Simulation summary

According to r2SCAN+rVV10, the reaction Al-O + HCl → Al-Cl + H-O of one molecule with one Al-O bond in amorphous HfAl2O5 (at one 1.8 Å bond picked as typical, with the attacked Al bonded to 5 O, and the leaving O to 2 Al and 1 Hf at angles of 101° and 103° to the bond) (remark: this method missed its lab check on reaction energies; a learned potential made the glass; other bonds change too; the search is unsure in glasses with a metal; the molecule falls apart with no barrier; the attacked bond doesn't fully break; includes a lasting rearrangement of the glass) has a change in Gibbs free energy on reaction at 1 bar per gaseous species and 25 °C of 3.19 eV, a change in Gibbs free energy on reaction at 1 bar per gaseous species and 400 °C of 3.81 eV and a change in Gibbs free energy on reaction at 1 bar per gaseous species and 900 °C of 4.62 eV.
According to rev-vdW-DF2, inward N diffusion at Cu(110) (1.8 N atoms/nm², from its most stable site up to 2.15 Å deep to that 2.15 to 4.3 Å deep) (remark: this method missed its lab check; a host atom moved far off its site; a whole plane shifted sideways, so it may depend on the slab's size) has an energy barrier for the entire pathway, neglecting zero-point vibrational energy of 1.08 eV, a shift in activation energy due to zero-point vibrations of -0.01 eV and an attempt frequency at 300 °C of 5.8e+12 s⁻¹.
According to r2SCAN ΔSCF on r2SCAN+rVV10 geometries, a Cl atom (in Cl3W; bonded to W, and to Ir of the surface; one of 2 alike) of the adsorbed product of the step WCl4* → WCl3* + Cl* (earlier: WCl5 dissociates at its bond to Cl) on clean Ir(111) surface (coverage 0.98 per nm²) (remark: its lab check passed, but had no case like this; the product may have lower forms) has a Cl 2p3/2 core-level binding energy relative to E$_{F}$ (calibrated against one experimental peak) of 198.74 eV.
At the RPBE level, a regular Si–O bond near the a-SiO$_{2}$/β-Ga$_{2}$O$_{3}$(-201) interface (1.7 Å into the amorphous SiO2 from interface 1, total charge 0, reaction: Si-O + H2 → Si-H + H-O) (remark: one path at one site in one model; the bonds that change differ from those named; an end point may not be fully relaxed; the reactants have a lower arrangement; not checked against measurements) shows an E$_{IS}$ relative to neutral site + H$_{2}$(g) of 1.13 eV.
At the RPBE//rev-vdW-DF2 level, the reaction AlCl2F* → AlClF* + Cl* on Al-terminated D023-ZrAl3(110) shows a forward activation barrier from the adsorbed reactant of 0.17 eV and an apparent activation barrier, referenced to the gas-phase reactant of -1.38 eV.
According to PBEsol ΔSCF on HSE06 geometries, an Al atom (bonded to 4 O at 1.76 to 1.84 Å; 3.2 Å from the defect's centre; 4.8 Å into the amorphous Al2O3 from the interface at the Ga face (0001) of GaN) at interstitial H (charge +1; 2.6 Å into the amorphous Al2O3 from the interface at the Ga face (0001) of GaN) in a stack of Al$_{2}$O$_{3}$/GaN(0001) (remark: atoms' shifts narrowly missed their lab check; one small model of the interface; the glass has partly ordered; the frozen core made Al's shifts 12% off in test molecules) has a XPS binding-energy shift of Al 2p from the same atom's defect-free value of 0.29 eV, an initial-state contribution to the Al 2p core-level shift relative to the same atom without the defect of 0.30 eV and a final-state (screening) contribution to the Al 2p binding energy shift relative to the same atom in the defect-free structure of -0.01 eV.
According to LAK on r2SCAN geometries, a Zn atom (bonded to 4 O at 1.84 to 2.01 Å) in amorphous In-Ga-Zn oxide (In:Ga:Zn = 3:1:1) (defect-free, quenched sample 8) (remark: such values missed their lab check; a learned potential made the glass; the sign means little, as η is near 1) has an electric quadrupole interaction constant C_Q(⁶⁷Zn) of 20.7 MHz.
At the r2SCAN on HSE06 geometries level, a nearest-neighbor Ge$_{La}$–Ge$_{La}$ pair in A-La$_{2}$O$_{3}$ (charge -1, spin 1/2, about C1 symmetry, nucleus: La with 7 O at 2.33 to 2.88 Å, 3.81 Å from the atom with the most spin) (remark: this charge is never the stable one; the isotropic part lacks core polarization) shows a ¹³⁹La isotropic hyperfine coupling constant of 49.9 MHz and an anisotropic HF constant b of ¹³⁹La (defined by A∥ = a + 2b) of 2.96 MHz.
According to HSE06 ΔSCF on r2SCAN+rVV10 geometries, a surface N atom (bonded to 2 Si, and to Si of the adsorbate; level with the adsorbate-free surface's top heavy atom) beside reacted SiH2Cl2 (split into ClH2Si (on N) and Cl (on Si)) on clean β-Si$_{3}$N$_{4}$(10-10) surface (coverage 0.76 per nm²) (remark: its lab check passed, but had no case like this; other products may be lower) has a binding energy E$_{b}$ of the nitrogen 1s level with respect to the vacuum level of the surface without adsorbates (calibrated to one measured line) of 403.22 eV and a N 1s binding energy shift relative to the substrate peak of -0.37 eV.
At the PBEsol ΔSCF on r2SCAN+rVV10 geometries level, a C atom (in CH3; bonded to 3 H, and to 3 Ru of the surface; one of 3 alike) of the adsorbed product of the step AlMe2* → AlMe* + Me* (earlier: AlMe3 monomer dissociates at its bond to Me) on clean Ru(0001) surface (coverage 0.99 per nm²) (remark: not checked against measurements; one Me had left the Al atom beforehand, which the equation doesn't show; the product may have lower forms) shows a C 1s CLS (reference: C bonded to 3 H and Al in TMAl gas, WF of the adsorbate-free surface added) of -0.02 eV.
According to PBE0-D3(BJ)/SMD//B3LYP-D4, the conversion of HCl and Sn(OH)$_{3}$(OSnF$_{3}$) to SnF$_{3}$Cl and Sn(OH)$_{4}$ in an aqueous medium (undissociated molecules at 1 mol/L in pure water, no explicit solvent) (remark: checked against only a few measurements) has a reaction free energy at 25 °C of -52.7 kJ mol⁻¹.
According to PBEsol, the band of the umbrella of CH3 bonded to Si (one mode per cell) at the reacting site before the step Cl* + SiMe3* → SiMe3Cl (earlier: SiMe3Cl dissociates at its bond to Cl) on clean Mo(110) surface (1.1 nm² cell) (remark: not checked against measurements) has an IR band intensity per simulation cell (electric field along the surface normal) of 2.4 km/mol.
According to optB86b-vdW on r2SCAN geometries, germanium impurity atoms dissolved in IrO$_{2}$ [P4$_{2}$/mnm] (rich limits set by the pure elements or spontaneous vacancies, ignoring other compounds) (remark: not checked against measurements) has an equilibrium activation energy for diffusion by the interstitial mechanism, relative to its most stable site (Ir-rich limit) of 6.61 eV and an equilibrium activation energy for diffusion by the interstitial mechanism, relative to its most stable site (O-rich limit) of 9.44 eV.
At the DD-r2SCAN level, Mo on Ga's site in zinc-blende GaP [F-43m] (in its lowest form at each charge) (remark: not checked against measurements) shows a relaxation volume in charge state 0 of 2.4 Å^3, a lowest (most negative or least positive) strain derivative of the formation energy among defect orientations, (001) biaxial tension, q = 0 of -25 meV/%, a (dE_f/dε_∥)_max over orientations, (001) biaxial strain, tension positive, q = 0 of 3 meV/%, a strain sensitivity of the defect formation energy under [110] uniaxial tensile stress, signed minimum over orientations (q = 0) of -12 meV/% and a dE_f/dε for uniaxial stress ∥ [110] (ε > 0 in tension, q = 0, max. over orientations) of 1 meV/%.
According to rev-vdW-DF2, the reaction Ru(Me-amd)2(CO)2* → Ru(CH3NC(CH3)NCH2)(Me-amd)(CO)2* + H* on Ru/Si-terminated CsCl-type RuSi(110) (Me-amd: N,N'-dimethylacetamidinate) (remark: this method puts whole depositions too far uphill) has an energy of reaction with all species adsorbed separately of -1.45 eV.
According to DD-PBE0 on HSE06 geometries, a nearest-neighbor C$_{N}$–Y$_{Al}$ pair in w-AlN (charge 0, spin 1/2, about C3v symmetry, nucleus: Al with 4 N at 1.90 to 1.92 Å, 2.73 Å from the atom with the most spin) (remark: the isotropic part lacks core polarization) has a ²⁷Al Fermi contact coupling A$_{iso}$ of -4.75 MHz and a b(²⁷Al) = (A$_{∥}$ − A$_{iso}$)/2 of 0.54 MHz.
According to transition-state theory with Eckart tunneling on ωB97M-V//ωB97X-D3(BJ), the gas-phase protolysis Ti(N(CH3)2)2Cl2 + CH3OH → Ti(N(CH3)2)(CH3O)Cl2 + HN(CH3)2 (remark: this method missed its lab check on rates; overstated, as the saddle lies below the reactants) has a high-pressure-limit log₁₀(reaction efficiency per collision) at 100 °C of -5.8, a high-pressure-limit log₁₀(reaction efficiency per collision) at 200 °C of -5.8, a high-pressure-limit log₁₀(reaction efficiency per collision) at 300 °C of -5.8 and a high-pressure-limit log₁₀(reaction efficiency per collision) at 400 °C of -5.8.
At the PBEsol level, the band of the antisymmetric C-H stretch of CH3 bonded to C (the higher in wavenumber of 2 such; 4 modes per cell) at the reacting site after the step Si-H* + Ir(acac)3 → Si-Ir(acac)2* + Hacac on Si(100)-(2×1), with one H on each dimer atom (1.2 nm² cell) (remark: not checked against measurements; the product may have lower forms) shows an IR band intensity per simulation cell (electric field along the surface normal) of 1.5 km/mol.
According to G0W0@ωB97X-D3(BJ)//ωB97X-D3(BJ), gaseous Mo(C6H6)2 (name: bis(benzene)molybdenum) (remark: not checked against measurements) has a negative of the energy of occupied level 13 relative to vacuum, counted from the highest, degenerate levels grouped of 19.4 eV, a negative of the energy of occupied level 14 relative to vacuum, counted from the highest, degenerate levels grouped of 23.4 eV, a negative of the energy of occupied level 15 relative to vacuum, counted from the highest, degenerate levels grouped of 25.8 eV and a negative of the energy of occupied level 16 relative to vacuum, counted from the highest, degenerate levels grouped of 26.4 eV.
At the optB86b-vdW on r2SCAN geometries level, Ca migration by the vacancy mechanism in OsAl [Pm-3m] (on Os's site, paired with a vacancy of Os, rich limits set by the pure elements or spontaneous vacancies, ignoring other compounds) (remark: the same calculation in r2SCAN missed its lab check; an upper bound; diffusion in real samples may be far faster) shows a Q with thermal equilibrium vacancies (Os-rich limit) of 3.78 eV and a Q with thermal equilibrium vacancies (Al-rich limit) of 3.04 eV.
At the PBEsol level, a lone Co adatom on the Cu-alloyed Ta(110) surface, with Cu in 25% of top-layer sites (remark: the same calculation in r2SCAN+rVV10 missed its lab check on metal adatoms; the adatom is metastable, as it's lower once it enters or rearranges the surface; functionals disagree on its spin; the added element's arrangement is assumed) shows an adatom binding energy relative to the free atom (negative = bound) of -5.297 eV.
According to r2SCAN on HSE06 geometries, a nearest-neighbor Cl$_{O}$–Sr$_{Zr}$ pair in monoclinic ZrO$_{2}$ (charge -2, spin 1/2, on the O site with 3 Zr at a mean 2.09 Å, about C1 symmetry, nucleus: Cl with 2 Zr at 2.45 to 2.49 Å, 2 O at 2.60 to 2.68 Å and 1 Sr at 2.74 Å, part of the defect, 2.49 Å from the atom with the most spin) (remark: the sign means little, as η is near 1) has a ³⁵Cl nuclear quadrupole coupling constant e²qQ/h of -12.7 MHz.
According to r2SCAN+rVV10, the ligand transfer F* + Al(CH3)2(OCH3) → OCH3* + AlF(CH3)2, which hands OCH3 to a top Zr atom (originally bonded to 6 F) on (100) surface of β-ZrF$_{4}$ (1.54 nm² cell) (remark: not checked against measurements) has an adsorption energy before reaction (negative if bound) of -2.47 eV, a net reaction energy including product desorption, relative to the separated reactants of -0.65 eV, a ΔE$_{rxn}$ (separated reactants → adsorbed products, before desorption) of -2.53 eV and a desorption energy (E$_{des}$) of the gas-phase product of 1.89 eV.
At the HSE06 on r2SCAN+rVV10 geometries level, wurtzite Al0.67Sc0.33N with Mg on 4.17% of the cation sites and Ti on 4.17% of the cation sites (stress-free, one quasi-random Al28Sc16Ti2Mg2N48 cell, uniform polarization reversal through the layered hexagonal structure) (remark: not checked against measurements) shows a ferroelectric switching barrier of 52.8 meV per formula unit.
According to DD-RSH-CAM + a hydrogenic model with r2SCAN's band mass, Ag$_{i}$ in argutite (GeO$_{2}$) (remark: a lower state may be missing; less sure for a partly filled d or f shell; the host's gap may be too wide; this method missed its lab check) has a (1+/0) donor level above the valence band of 5.17 eV and a (1+/0) donor level below the conduction band of 0.02 eV.
According to r²SCAN, an O atom (bonded to 2 In and 1 Ga; 3.96 Å from the defect) at an O vacancy (charge 0; the missing O was bonded to 1 In, 2 Ga and 1 Zn; nearest metals Ga at 1.8 Å, In at 1.8 Å, Zn at 2.5 Å, Ga at 2.5 Å and Ga at 3.5 Å) in amorphous In-Ga-Zn-O (In:Ga:Zn = 3:2:1) (remark: such values missed their lab check; a learned potential made the glass) has a C_Q(¹⁷O) of 1.96 MHz and an EFG tensor asymmetry of 0.39.
According to RPBE//r2SCAN+rVV10, the etch step (*GeCl)(*Si)2SiCl + Cl(g) → (*Si)2SiCl2 + *GeCl• (Cl• breaking the Si-Ge dimer bond, from the Si side) on Si$_{0.5}$Ge$_{0.5}$(100)(2×1) with one Cl per dimer atom (at a site where one Si atom starts bonded to Cl at 2.05, Si at 2.35, Si at 2.36, Ge at 2.47 Å, 1.22 nm² cell) (remark: not checked against measurements; one random arrangement of the alloy; without the halogen atom's spin-orbit coupling) has an adsorption energy before reaction (negative if bound) of -0.09 eV and an energy of the product relative to the separated reactants of -1.10 eV.
At the PBEsol level, Be [P6$_{3}$/mmc] (in shear on (0001) along [1-100], other stresses relaxed) shows a true shear stress τ at γ = 14.9% of 16.7 GPa, a true shear stress τ at γ = 15.8% of 15.8 GPa and a true shear stress τ at γ = 17.5% of 12.0 GPa.
According to rev-vdW-DF2//r2SCAN+rVV10, the reaction InCH3(g) → InCH3* (adsorption of a growth species) on clean GaAs(001)-c(4×4)α (1.28 nm² cell) (remark: not checked against measurements; a bond of the slab itself opens) has an E$_{ad}$ (< 0 for a bound adsorbate) of -1.81 eV.
According to HSE06 on r2SCAN geometries, an O atom (bonded to 3 Ga; 3.68 Å from the defect) at interstitial H (charge +1; as a hydroxyl; nearest metals Ga at 2.5 Å, Ga at 2.5 Å, Ga at 2.7 Å, Ga at 2.9 Å and Ga at 3.1 Å) in amorphous Ga2O3 (remark: such values missed their lab check; a learned potential made the glass) has a C_Q(¹⁷O) of 4.86 MHz.
According to DD-PBE0 on HSE06 geometries, a nearest-neighbor W$_{Hf}$–Vac$_{O}$ pair in HfZrO$_{4}$ [Pc] (polar orthorhombic phase, Hf and Zr in alternate (001) planes, charge +3, spin 1/2, on the O site with 2 Hf and 2 Zr at a mean 2.19 Å, about C1 symmetry, nucleus: Zr with 7 O at 2.03 to 2.32 Å, 3.4 Å from the atom with the most spin) (remark: hardly checked against measurements for such a metal; the isotropic part is numerically unsure by about 3 MHz; the isotropic part lacks core polarization) has a ⁹¹Zr isotropic hyperfine coupling constant of -25.9 MHz.
At the LDA level, a SnSSe (S-Sn-Se from the bottom) on ZrSe$_{2}$ bilayer in AbC AbC stacking (sites lettered from the bottom, anions in capitals, strained to a common lattice) (remark: not checked against measurements; rough, as the gap is nearly or fully closed) shows a calculated band gap E$_{g}$ of 0.08 eV.